Computed values

compound & space group & case & method & remark & result \\
\hline
rhombohedral La2PtTe & R-3m & - & HSE03 & - & mean density of states in a window of roughly ±0.2 eV centred on E_F 0.383 states/eV per atom; average electron speed at the Fermi level 2.580 10⁵ m/s \\
rhombohedral Ca2Rh3Pd & R-3m & - & HSE & - & mean density of states in a window of roughly ±0.2 eV centred on E_F 0.596 states/eV per atom; shear modulus (VRH average) 51.68 GPa; Hill-averaged Young's modulus 136.4 GPa; C11 198.6 GPa; C12 104.0 GPa; C13 83.79 GPa \\
orthorhombic MgPtH4 & Immm & - & r²SCAN & - & mean density of states in a window of roughly ±0.2 eV centred on E_F 0.009 states/eV per atom \\
L12 Pt3Ni & - & - & r2SCAN+SOC & doubtful & mean density of states in a window of roughly ±0.2 eV centred on E_F 1.335 states/eV per atom \\
trigonal BaLaSn2Ge2 & P-3m1 & - & HSE & - & mean density of states in a window of roughly ±0.2 eV centred on E_F 0.389 states/eV per atom \\
orthorhombic AuBiOSe & Cmme & - & OFR2 & - & mean density of states in a window of roughly ±0.2 eV centred on E_F 0.027 states/eV per atom \\
trigonal SrLaAu2P2 & P-3m1 & - & HSE & - & mean density of states in a window of roughly ±0.2 eV centred on E_F 0.304 states/eV per atom \\
tetragonal CuNi2Co3 & P4/mmm & cell parameters taken from PtNi2Co3 & WC & - & mean density of states in a window of roughly ±0.2 eV centred on E_F 1.282 states/eV per atom; spin polarisation in the vicinity of the Fermi level -75.47 %; maximum local spin moment 1.801 Bohr magnetons \\